First-principles data

We ran HSE06 hybrid DFT on a (0 0 1) slab of NiSbTe (P213) (9.4 Å thick film) and found that its vacuum work function is 4.57 eV.